First-principles data

CdI2-type GeS2 by r2SCAN+rVV10 -> density 3.82 g/cm³, energy above competing phases 114 meV/atom, cohesive energy 3.69 eV/atom; vs expt.: GeS2 (phase not stated): density 2.94 g/cm³ (287 K), cohesive energy 3.63 eV per atom (heats of formation)
Mo6ZnSi (Pm-3, #200) by r²SCAN -> density 9.42 g/cm³, energy above competing phases 3 meV/atom, cohesive energy 5.16 eV/atom, states at Fermi level 0.40 per eV per atom
Fe3Al (Fm-3m, #225) by OFR2 -> density 7.01 g/cm³, states at Fermi level 0.80 per eV per atom; vs expt.: density 6.7 g/cm³
hexagonal CuFeO2 by r²SCAN -> density 5.55 g/cm³, energy above competing phases 32 meV/atom, cohesive energy 4.78 eV/atom; vs expt.: CuFeO2 (delafossite, R-3m): density 5.52 g/cm³ (calculated from cell of artificial material, X-ray density)
MnPd3Zn12 (P4/mmm, #123) by r²SCAN -> density 8.67 g/cm³, energy above competing phases 20 meV/atom, cohesive energy 2.36 eV/atom, states at Fermi level 0.31 per eV per atom
L12 Mn3Ir (Pm-3m) by r²SCAN -> density 10.66 g/cm³, energy above competing phases -57 meV/atom, cohesive energy 4.57 eV/atom, states at Fermi level 0.37 per eV per atom; vs expt.: density 11070 kg/m³ (L12 (AuCu3 type))
Ag2MgSiTe4 (I-42m, #121) by r2SCAN+rVV10 -> density 5.25 g/cm³, energy above competing phases 30 meV/atom, cohesive energy 3.17 eV/atom
MgZnSe2 (P-4m2, #115) by r2SCAN+rVV10 -> density 4.25 g/cm³, energy above competing phases 30 meV/atom, cohesive energy 3.35 eV/atom
Rb2CaF4 (I4/mmm, #139) by r2SCAN+rVV10 -> density 3.54 g/cm³, energy above competing phases 9 meV/atom, cohesive energy 4.57 eV/atom
double perovskite Ba2LuNbO6 by r²SCAN -> density 7.19 g/cm³, energy above competing phases -85 meV/atom, cohesive energy 6.60 eV/atom
Bi3InS6 (P21/m, #11) by rev-vdW-DF2 -> density 6.06 g/cm³, energy above competing phases 16 meV/atom
Pb2HfZrO6 (Cm) by r²SCAN -> density 8.93 g/cm³, cohesive energy 6.20 eV/atom